Simulation summary

We ran r²SCAN+rVV10 on the reaction SiH4(g) → SiH3* + H* (dissociative adsorption; SiH3 goes to the Ge atom and H to the Si atom) at the two atoms of one dimer (bare Si and bare Ge) on clean Si0.75Ge0.25(001)-(2×1) surface, pseudomorphically strained to Si (−1.0% strain) (2.36 nm² surface cell) (remark: one random arrangement of the alloy) and found that its ZPE contribution to the surface reaction barrier Ea, referenced to the adsorbed reactant is -0.02 eV, its ZPE(TS) − ZPE(separated reactants) is 0.02 eV, its ZPE shift of the initial-state adsorption energy (before reaction) is 0.04 eV and its ZPE(product) − ZPE(separated reactants) is 0.05 eV.
We ran r²SCAN+rVV10 on the reaction N-H* + SiH2(NHtBu)2 → N-SiH2(NHtBu)* + tBuNH2 (first ligand exchange) on β-Si3N4(0001) with 6.0 NH2 and 6.0 NH per nm² (1.50 nm² cell) and found that its ZPE contribution to the surface reaction barrier Ea, referenced to the adsorbed reactant is -0.10 eV, its ZPE(TS) − ZPE(separated reactants) is -0.08 eV, its ZPE shift of the initial-state adsorption energy (before reaction) is 0.02 eV and its zero-point correction to ΔE_rxn, from the separated reactants to the separated products is 0.03 eV.
We ran r²SCAN+rVV10 on the etch step (*O)3GeF + HF(g) → (*O)2GeF2 + *OH (HF breaking the Ge-O back bond; Ge in place of the reacting Si atom) on (101)-oriented α-cristobalite SiO2 with 4.9 single surface silanol groups per square nanometer (1.63 nm² surface cell) and found that its zero-point contribution to the activation barrier measured from the adsorbed reactant is -0.07 eV, its ΔZPE (separated reactants → TS) is 0.01 eV, its zero-point energy term in the adsorption energy of the pre-reaction complex is 0.08 eV and its ZPE correction to ΔE_rxn (product relative to separated reactants) is 0.08 eV.
We ran r²SCAN+rVV10 on the reaction Ge2H6(g) → Ge2H5* + H* (dissociative adsorption) at neighbouring atoms of two dimers in one row (bare Ge and bare Ge) on bare Si(001)-2×1 surface (2.36 nm² surface cell) and found that its ZPE contribution to the surface reaction barrier Ea, referenced to the adsorbed reactant is -0.07 eV, its ZPE(TS) − ZPE(separated reactants) is -0.05 eV, its ZPE shift of the initial-state adsorption energy (before reaction) is 0.01 eV and its ZPE(product) − ZPE(separated reactants) is 0.01 eV.
When the reaction SiH2* → SiH* + H* (decomposition of an adsorbed fragment; the group's H moves to a surface Si atom that is two bonds from its site) bridging the two atoms of one dimer (Si and Si) on otherwise clean Si(001) surface in its 2×1 reconstruction under +3.0% in-plane strain (2.51 nm² surface cell) is calculated with r²SCAN+rVV10 (remark: a bare dimer is flat rather than buckled in some state; on this stretched face a flat dimer may be lower), the zero-point correction to the activation barrier is -0.10 eV.
We ran r²SCAN+rVV10 on the ligand transfer F* + SiCl2(CH3)2 → Cl* + SiFCl(CH3)2, which hands Cl to the added Al atom (originally bonded to 5 F) on α-AlF3(01-12) with one added AlF3 unit (1.92 nm² cell) and found that its zero-point energy contribution to the activation energy from the adsorbed state is -0.02 eV, its ΔZPE of the transition state relative to the separated reactants is 0.01 eV, its zero-point energy change upon adsorption prior to reaction is 0.04 eV and its change in zero-point energy from the separated reactants to the separated products is 0.00 eV.
We ran r²SCAN+rVV10 on the ligand transfer F* + SiCl4 → Cl* + SiFCl3, which hands Cl to a top Ga atom (originally bonded to 3 F and 2 O; already with 1 Cl in place of as many F) on fluorinated β-phase Ga2O3(010) with 11.6 F per square nanometre (1.37 nm² surface cell) (remark: the surface is metastable, as it has a lower form) and found that its zero-point energy contribution to the activation energy from the adsorbed state is -0.01 eV, its ΔZPE of the transition state relative to the separated reactants is 0.01 eV, its zero-point energy change upon adsorption prior to reaction is 0.02 eV and its change in zero-point energy from the separated reactants to the separated products is 0.01 eV.
We ran r²SCAN+rVV10 on the reaction H* + H* → H2(g) (recombinative desorption) at the two atoms of one dimer (Si-H and Si-H) on H-terminated Si0.25Ge0.75(001)-(2×1), pseudomorphically strained to Si (−3.0%) (2.36 nm² surface cell) (remark: one random arrangement of the alloy) and found that its zero-point correction to the activation barrier is -0.10 eV and its zero-point energy correction to the reaction energy to the separated products is -0.16 eV.
We ran r²SCAN+rVV10 on the reaction C (second layer) + Si (top layer) → C (top layer) + Si (second layer) (direct exchange between the top two layers; the two bonded atoms swap places directly, with no adatom or vacancy to help) on Cl-covered Si(001)-2×1, strained by −1.5% in its plane (2.29 nm² cell) and found that its zero-point correction to the activation barrier is -0.04 eV and its ZPE correction to the reaction energy is 0.00 eV.
We ran r²SCAN+rVV10 on the reaction OH* → O* + H* (decomposition of an adsorbed fragment; the group's H moves to a surface N atom that is three or more bonds from its site, and its O atom bonds to a surface Ga atom that is two bonds from its site) at two bonded surface atoms (Ga-OH and N-H) on otherwise bare GaN(10-10) (1.32 nm² surface cell) and found that its zero-point correction to the activation barrier is -0.02 eV and its ZPE correction to the reaction energy is 0.01 eV.
When the reaction NH3(g) + CH3* → NH2* + CH4(g) (exchange with a surface group; the molecule's H atom bonds to the surface group's C atom, and the rest of the molecule stays on the surface) at a surface Ga atom on otherwise H-terminated In0.25Ga0.75N(0001) (θ_H = 0.75 ML, neighbouring Ga site occupied by H, cell area 1.11 nm²) is calculated with r²SCAN+rVV10 (remark: one random arrangement of the alloy), the ZPE contribution to the surface reaction barrier Ea, referenced to the adsorbed reactant is -0.17 eV, the ZPE(TS) − ZPE(separated reactants) is -0.03 eV, the ZPE shift of the initial-state adsorption energy (before reaction) is 0.14 eV and the zero-point correction to ΔE_rxn, from the separated reactants to the separated products is 0.00 eV.
We ran r²SCAN+rVV10 on the reaction O-Hf(NEtMe)3* + H2O → O-Hf(NEtMe)2(OH)* + HNEtMe (co-reactant's ligand exchange; following O-H* + Hf(NEtMe)4 → O-Hf(NEtMe)3* + HNEtMe; the grafted Hf is bonded to two O of the surface) on hydroxylated monoclinic HfO2(-111), with 2.3 terminal OH and 2.3 bridging OH per nm² (1.31 nm² cell) and found that its ZPE contribution to the surface reaction barrier Ea, referenced to the adsorbed reactant is -0.09 eV, its ZPE(TS) − ZPE(separated reactants) is 0.03 eV, its ZPE shift of the initial-state adsorption energy (before reaction) is 0.12 eV and its zero-point correction to ΔE_rxn, from the separated reactants to the separated products is 0.08 eV.
We ran r²SCAN+rVV10 on the reaction O-H* + HfCl4 → O-HfCl3* + HCl (first ligand exchange) on hydroxylated cubic bixbyite In2O3(111) with 3.4 bridging OH groups per nm² (1.78 nm² surface cell) (remark: the saddle may be that of another motion) and found that its ZPE contribution to the surface reaction barrier Ea, referenced to the adsorbed reactant is -0.11 eV and its ZPE(TS) − ZPE(separated reactants) is -0.07 eV.
We ran r²SCAN+rVV10 on the reaction SiH4(g) → SiH3* + H* (dissociative adsorption) at neighbouring atoms of two dimers in one row (bare Ge and bare Ge) on bare Ge(001)-2×1 surface (2.56 nm² surface cell) and found that its ZPE contribution to the surface reaction barrier Ea, referenced to the adsorbed reactant is -0.06 eV, its ZPE(TS) − ZPE(separated reactants) is -0.02 eV, its ZPE shift of the initial-state adsorption energy (before reaction) is 0.03 eV and its ZPE(product) − ZPE(separated reactants) is 0.04 eV.
When the reaction SiMe3(NMe2) → SiMe3* + NMe2* (dissociative adsorption) on ruthenium (0001) surface with a quarter monolayer of oxygen adsorbed at hcp sites in a (2×2) pattern (1.01 nm² surface cell) is calculated with r²SCAN+rVV10, the ZPE contribution to the surface reaction barrier Ea, referenced to the adsorbed reactant is -0.04 eV, the ZPE(TS) − ZPE(separated reactants) is -0.05 eV, the ZPE shift of the initial-state adsorption energy (before reaction) is -0.01 eV and the ZPE(product) − ZPE(separated reactants) is -0.02 eV.
When the reaction H* + H* → H2(g) (recombinative desorption) at two bonded surface atoms (Al-H and N-H) on otherwise bare AlN(10-10) (1.23 nm² surface cell) is calculated with r²SCAN+rVV10, the zero-point correction to the activation barrier is -0.11 eV and the zero-point energy correction to the reaction energy to the separated products is -0.22 eV.